SevenNet-0 (machine-learned potential) predicts that SrAg5In (I-4m2) has a lowest optical phonon at the zone centre (negative if imaginary) of 52.72 cm⁻¹.
PBEsol predicts that GaAlNAs (P222<sub>1</sub>, No. 17) has a lowest optical phonon at the zone centre (negative if imaginary) of 90.75 cm⁻¹.
PBEsol gives MgCo2B2 (I4/mmm) a lowest optical phonon at the zone centre (negative if imaginary) of 247.3 cm⁻¹.
PBEsol gives AgZn<sub>4</sub> (C2/m, No. 12) a lowest optical phonon at the zone centre (negative if imaginary) of 80.08 cm⁻¹.
SevenNet-l3i5 (machine-learned potential) gives BaPtGa<sub>2</sub> (R-3m, No. 166) a lowest optical phonon at the zone centre (negative if imaginary) of 46.43 cm⁻¹.
rVV10 gives InSb<sub>3</sub>S<sub>2</sub>Te<sub>4</sub> (P1, No. 1) a lowest optical phonon at the zone centre (negative if imaginary) of 30.51 cm⁻¹.
PET-MAD-S 1.6+D3(BJ) (machine-learned potential) predicts that NbS<sub>2</sub>F<sub>2</sub> (P-1, No. 2) has a lowest optical phonon at the zone centre (negative if imaginary) of 113.3 cm⁻¹.
SevenNet-l3i5+D3(BJ) (machine-learned potential) gives Bi2Sb2STe5 (Cm) a lowest optical phonon at the zone centre (negative if imaginary) of 33.78 cm⁻¹.